Calculated properties

| compound | theory | remark | log10 of the backward rate constant in s⁻¹ (300 °C, per site at unit coverages) |
|---|---|---|---|
| reaction Mo(N(CH3)2)* + H* → Mo* + HN(CH3)2* on Mo(111) | harmonic transition-state theory on optB88-vdW//rev-vdW-DF2 | the same calculation in rev-vdW-DF2 missed its lab check on barriers | 7.8 |
| surface decomposition of SiHBr* to SiH* + Br* on the Si termination of tetragonal-phase MoSi2(112) | harmonic transition-state theory on rev-vdW-DF2 | this method missed its lab check on barriers; the surface itself rearranges | 7.9 |